First-principles data

When HfSnO$_4$ (space group Cmmm) (+2.4% strain along [100], no Poisson relaxation) is calculated with optB88-vdW, the E$_{strain}$ is 7.791 meV atom⁻¹ and the uniaxial stress σ (positive in tension) is 7.967 GPa.
When Ge$_3$Si$_{11}$ (space group Imm2) (-1.5% strain applied along the [100] axis) is calculated with Tersoff (force field), the E$_{strain}$ is 2.048 meV atom⁻¹ and the uniaxial stress σ (positive in tension) is -2.107 GPa.
We ran PET-OMat-S (machine-learned potential) on FeNi$_2$ZnAl$_2$ (space group Pm) (+2% strain along [001], no Poisson relaxation) and found that its E$_{strain}$ is 3.858 meV atom⁻¹ and its uniaxial stress σ (positive in tension) is 5.074 GPa.
We ran PET-OMAD-S+D3(BJ) (machine-learned potential) on Ga3AlP3Sb (space group P3m1) (-1.5% biaxial strain in the (10-10) plane) and found that its E$_{strain}$ is 4.203 meV atom⁻¹ and its average in-plane stress (tensile positive) is -2.103 GPa.
We ran SevenNet-l3i5 (machine-learned potential) on In$_4$SbBi$_3$ (space group Amm2) (+0.8% strain applied along the [010] axis) and found that its E$_{strain}$ is 0.093 meV atom⁻¹ and its uniaxial stress σ (positive in tension) is 0.118 GPa.
We ran SevenNet-0 (machine-learned potential) on columbite MgNb$_2$O$_6$ ([100]–[010] shear strain: +2.25%) and found that its E$_{strain}$ is 0.936 meV atom⁻¹ and its τ$_{shear}$ is 1.121 GPa.
When Zn2SSe (space group Pmn21) (-0.8% biaxial strain in the (010) plane) is calculated with PBE+D3(BJ), the E$_{strain}$ is 1.060 meV atom⁻¹ and the average in-plane stress (tensile positive) is -0.981 GPa.
We ran SevenNet-l3i5 (machine-learned potential) on CeHf$_3$Si$_4$ (space group Pm) (+0.5% strain applied along the [100] axis) and found that its E$_{strain}$ is 0.257 meV atom⁻¹ and its uniaxial stress σ (positive in tension) is 0.891 GPa.
We ran DFT-PBEsol on a sheet of WTeSe (+2.25% biaxial strain in its plane) (remark: doubtful) and found that its E$_{strain}$ is 12.46 meV atom⁻¹.
When PtNi$_3$SiGe$_3$ (space group Pm) (under biaxial strain of -1.6% in the (001) plane) is calculated with PET-OMat-S (machine-learned potential), the E$_{strain}$ is 4.445 meV atom⁻¹ and the average in-plane stress (tensile positive) is -3.205 GPa.
When Te (space group Pm-3m) (-1.5% biaxial strain in the (110) plane) is calculated with MS2 (remark: doubtful), the E$_{strain}$ is 3.836 meV atom⁻¹.
We ran SevenNet-0 (machine-learned potential) on Hf$_2$Si$_2$PI (space group P4mm) (-1% strain applied along the [001] axis) (remark: doubtful: it relaxed to a cell whose proportions differ from the given one's by over 8%) and found that its E$_{strain}$ is 0.168 meV atom⁻¹ and its uniaxial stress σ (positive in tension) is -0.264 GPa.
We ran SevenNet-0 (machine-learned potential) on Ba$_2$SnTiO$_6$ (space group P4mm) ([001]–[100] shear strain: +3%) and found that its E$_{strain}$ is 3.481 meV atom⁻¹ and its τ$_{shear}$ is 2.650 GPa.
We ran PET-OMAD-S+D3(BJ) (machine-learned potential) on YSc$_2$Ga$_2$N$_5$ (space group Imm2) (-0.8% strain applied along the [001] axis) and found that its E$_{strain}$ is 0.763 meV atom⁻¹ and its uniaxial stress σ (positive in tension) is -2.787 GPa.
When MoSSe (space group P-6m2) (under biaxial strain of +3.6% in the (0001) plane) is calculated with GFN1-xTB (tight binding) (remark: doubtful: it relaxed to a cell whose proportions differ from the given one's by over 8%), the E$_{strain}$ is 24.63 meV atom⁻¹ and the average in-plane stress (tensile positive) is 5.465 GPa.
We ran WC on In$_3$GaSbAs$_3$ (space group Pm) (under biaxial strain of -2.25% in the (001) plane) and found that its E$_{strain}$ is 10.08 meV atom⁻¹ and its average in-plane stress (tensile positive) is -2.379 GPa.
When a freestanding sheet of WTe$_2$ (uniaxial strain ε$_{yy}$ = -0.8%, y in-plane and ⊥ shortest lattice vector) is calculated with PET-OMat-S (machine-learned potential), the E$_{strain}$ is 0.474 meV atom⁻¹ and the σ$_{2D}$ (uniaxial, tensile positive) is -0.585 N/m.
When Ag (space group R-3m) (+3% strain applied along the [1-100] axis) is calculated with DFT-PBEsol (remark: doubtful), the E$_{strain}$ is 4.943 meV atom⁻¹.
When La$_2$TaAsO$_8$ (space group Cm) (under biaxial strain of -2% in the (001) plane) is calculated with CHGNet 0.3.0 (machine-learned potential), the E$_{strain}$ is 4.270 meV atom⁻¹ and the average in-plane stress (tensile positive) is -2.440 GPa.
We ran DFT-PBEsol on Sn2Ge3Se3Te2 (space group R3m) (+1.2% uniaxial strain along [010]) and found that its E$_{strain}$ is 0.749 meV atom⁻¹ and its uniaxial stress σ (positive in tension) is 0.806 GPa.
We ran DFT (LDA) on MgZnO2 (space group R-3m) (-1.6% biaxial strain in the (0001) plane) and found that its E$_{strain}$ is 5.798 meV atom⁻¹ and its average in-plane stress (tensile positive) is -6.342 GPa.
When LaScTa2O8 (space group Cm) (+2% biaxial strain in the (001) plane, other dimensions held) is calculated with MACE-MPA-0 (machine-learned potential), the E$_{strain}$ is 8.699 meV atom⁻¹ and the average in-plane stress (tensile positive) is 4.873 GPa.
When CdHgSTe (space group Pmm2) (under biaxial strain of +0.5% in the (001) plane) is calculated with DFT-PBE, the E$_{strain}$ is 0.160 meV atom⁻¹ and the average in-plane stress (tensile positive) is 0.198 GPa.
We ran PET-OMat-S (machine-learned potential) on cubic perovskite SrNbO$_3$ (space group Pm-3m) (under biaxial strain of +1.2% in the (001) plane) and found that its E$_{strain}$ is 4.083 meV atom⁻¹ and its average in-plane stress (tensile positive) is 3.966 GPa.